Computed values

the Langmuir–Hinshelwood step Al(CH$_{3}$)$_{2}$* + RhCl(CO)$_{2}$* → Al(CH$_{3}$)$_{2}$Cl* + Rh(CO)$_{2}$* on Rh(100) was studied in RPBE//rev-vdW-DF2, where its reaction barrier referenced to the separately adsorbed reactants equals 0.44 eV.

the reaction Ir(acac)(CO)2* + O* → Ir(acac)(CO)* + CO2* on Ir(211) precovered with 7.7 O per nm² (1.82 nm² cell, acac: acetylacetonate) was studied in r2SCAN+rVV10//rev-vdW-DF2 (remark: the same calculation in rev-vdW-DF2 missed its lab check on clean surfaces' barriers; an adsorbed state may be short-lived; it may split as it lands; the path may rise further; only an estimate, as no saddle converged), where its reaction barrier referenced to the separately adsorbed reactants equals 0.91 eV.